Calculated properties

formula & space group & case & functional & remark & result \\
\hline
wurtzite aluminum nitride & - & antimony incorporated on the nitrogen sublattice, charge +3, spin 3/2, about C3v symmetry, nucleus: Al with 4 N at 1.85 to 1.91 Å, 4.93 Å from the atom with the most spin, mean of 6 alike & r2SCAN on HSE06 geometries & the ground state is unsure & quadrupole coupling constant C$_{Q}$(²⁷Al) -5.12 MHz; local spin population from Voronoi analysis 0.008 electrons \\
theta-Al2O3 & C2/m & N on O's site next to a vacancy of Al, charge -2, spin 1, on the Al site with 4 O at a mean 1.77 Å and the O site with 3 Al at a mean 1.83 Å, about Cs symmetry, nucleus: Al with 6 O at 1.84 to 1.96 Å, part of the defect, 3.53 Å from the atom with the most spin & HSE06 & - & quadrupole coupling constant C$_{Q}$(²⁷Al) 4.90 MHz; nuclear quadrupole coupling asymmetry η 0.72; local spin population from Voronoi analysis 0.000 electrons \\